Computed values

Crystal & Space group & Case & Functional & Result \\
\hline
AgNi8In3 & R3m & - & PBEsol+DMFT & largest long-lived d-shell local moment in the paramagnetic state 0.193 μ_B; largest instantaneous d-shell magnetic moment 1.010 μ_B; quasiparticle mass enhancement 1/Z 1.787 \\
CuCoIrW & F-43m & under an applied pressure of 4 GPa & PBEsol+DMFT & largest long-lived d-shell local moment in the paramagnetic state 0.641 μ_B; largest instantaneous d-shell magnetic moment 1.531 μ_B; quasiparticle mass enhancement 1/Z 1.734 \\
HfRu3C & Pm-3m & -1.6% biaxial strain in the (110) plane & PBEsol+DMFT & largest long-lived d-shell local moment in the paramagnetic state 0.075 μ_B; largest instantaneous d-shell magnetic moment 1.517 μ_B; quasiparticle mass enhancement 1/Z 1.167 \\
Ga$_{3}$Co$_{4}$V & Cmcm & - & PBEsol+DMFT & largest long-lived d-shell local moment in the paramagnetic state 0.371 μ_B; largest instantaneous d-shell magnetic moment 1.807 μ_B; quasiparticle mass enhancement 1/Z 1.671 \\
Co$_{3}$W & P4/mmm & - & PBEsol+DMFT & largest long-lived d-shell local moment in the paramagnetic state 0.980 μ_B; largest instantaneous d-shell magnetic moment 1.674 μ_B; quasiparticle mass enhancement 1/Z 2.491 \\
ZnCo$_{4}$Zr$_{2}$Y & R-3m & - & PBEsol+DMFT & largest long-lived d-shell local moment in the paramagnetic state 0.426 μ_B; largest instantaneous d-shell magnetic moment 1.472 μ_B; quasiparticle mass enhancement 1/Z 1.663 \\
Zn$_{2}$Ni$_{9}$Fe & P4/mmm & -3% isotropic strain within the (001) plane & PBEsol+DMFT & largest long-lived d-shell local moment in the paramagnetic state 2.215 μ_B; largest instantaneous d-shell magnetic moment 2.552 μ_B \\
Al$_{3}$Cu$_{7}$Ru$_{2}$ & I-4m2 & +2% isotropic strain within the (001) plane & PBEsol+DMFT & largest long-lived d-shell local moment in the paramagnetic state 0.288 μ_B; largest instantaneous d-shell magnetic moment 1.462 μ_B; quasiparticle mass enhancement 1/Z 1.199 \\
PdCr$_{2}$Te$_{6}$ & P-31m & +0.5% [11-20] uniaxial strain & PBEsol+DMFT & largest long-lived d-shell local moment in the paramagnetic state 3.130 μ_B; largest instantaneous d-shell magnetic moment 3.390 μ_B \\
SnVS$_{3}$Se & Ima2 & -1% isotropic strain within the (001) plane & PBEsol+DMFT & largest long-lived d-shell local moment in the paramagnetic state 0.840 μ_B; largest instantaneous d-shell magnetic moment 1.915 μ_B; quasiparticle mass enhancement 1/Z 1.774 \\
VNa$_{3}$Te$_{4}$ & R3m & - & PBEsol+DMFT & largest long-lived d-shell local moment in the paramagnetic state 0.105 μ_B; largest instantaneous d-shell magnetic moment 1.840 μ_B \\
MoAl$_{6}$O$_{12}$ & R-3 & - & PBEsol+DMFT & largest long-lived d-shell local moment in the paramagnetic state 0.000 μ_B; largest instantaneous d-shell magnetic moment 1.538 μ_B \\
hexagonal NbB$_{2}$ & - & - & PBEsol+DMFT & largest long-lived d-shell local moment in the paramagnetic state 0.039 μ_B; largest instantaneous d-shell magnetic moment 1.677 μ_B; quasiparticle mass enhancement 1/Z 1.064 \\
NbSiSe & P4/nmm & - & PBEsol+DMFT & largest long-lived d-shell local moment in the paramagnetic state 0.093 μ_B; largest instantaneous d-shell magnetic moment 1.705 μ_B; quasiparticle mass enhancement 1/Z 1.093 \\
Al$_{5}$GaNi$_{6}$ & Cmmm & - & PBEsol+DMFT & largest long-lived d-shell local moment in the paramagnetic state 0.045 μ_B; largest instantaneous d-shell magnetic moment 0.937 μ_B; quasiparticle mass enhancement 1/Z 1.161 \\
CoV$_{11}$ & Immm & +1.2% [001] uniaxial strain & PBEsol+DMFT & largest long-lived d-shell local moment in the paramagnetic state 0.291 μ_B; largest instantaneous d-shell magnetic moment 1.914 μ_B; quasiparticle mass enhancement 1/Z 1.315 \\